tetragonal NiIr3 in I4/mmm, tetragonal by r2SCAN → net magnetic moment 0.32 μB per atom
rhombohedral K2Ba2Pt in R-3m, rhombohedral by r2SCAN → net magnetic moment 0.00 μB per atom
monoclinic Pr8Ru3Ir2 in C2/m, monoclinic by r2SCAN (remark: 4f moments left out) → net magnetic moment 0.00 μB per atom
YWN2 in P-1 by r2SCAN+rVV10 → net magnetic moment 0.00 μB per atom
MgCrB4 in Pbam by r2SCAN → net magnetic moment 0.00 μB per atom
orthorhombic Ca5TaN5 in Pbcm, orthorhombic by r2SCAN → net magnetic moment 0.00 μB per atom
LaNiAg in Cmcm by r2SCAN → net magnetic moment 0.00 μB per atom
trigonal Cu2Zn in P-3m1, trigonal by r2SCAN → net magnetic moment 0.00 μB per atom
monoclinic Lu6Te2S in P21/c, monoclinic by r2SCAN → net magnetic moment 0.00 μB per atom
rhombohedral Sr2Mg2Zn15 in R-3m, rhombohedral by r2SCAN → net magnetic moment 0.00 μB per atom
orthorhombic MnPtZn2 in Pmmn, orthorhombic by r2SCAN → net magnetic moment 0.00 μB per atom
tetragonal Hf4GaGe in I422, tetragonal by r2SCAN → net magnetic moment 0.00 μB per atom
trigonal Y2MgAg3 in P-3m1, trigonal by r2SCAN → net magnetic moment 0.00 μB per atom
ReAl2 in Fddd by r2SCAN (remark: the magnetic order is undecided) → net magnetic moment 0.17 μB per atom
triclinic ordered CuIn0.5Al0.5Se0.5S1.5 in P1, triclinic by r2SCAN → net magnetic moment 0.00 μB per atom
cubic Ta2Ru6B in Fm-3m, cubic by r2SCAN → net magnetic moment 0.00 μB per atom
Cu2Sb-type MnAlGe in P4/nmm by r2SCAN → net magnetic moment 0.80 μB per atom [experiment: saturation moment per atom = 0.567 μB (Cu2Sb type)]
monoclinic K2LiBO3 in C2, monoclinic by r2SCAN → net magnetic moment 0.00 μB per atom
anatase-type ZrO2 by r2SCANh → net magnetic moment 0.00 μB per atom
olivine-type CaMnGeO4 by r2SCAN+U → net magnetic moment 0.00 μB per atom
tetragonal InO in I4/mmm, tetragonal by r2SCAN+rVV10 → net magnetic moment 0.00 μB per atom
NaMgBO3 in C2/c by HSE06 → net magnetic moment 0.00 μB per atom
monoclinic C6ON4 in P21/c, monoclinic by HSE06+D3 → net magnetic moment 0.00 μB per atom
trigonal CaMg2N2 in P-3m1, trigonal by r2SCAN+rVV10 → net magnetic moment 0.00 μB per atom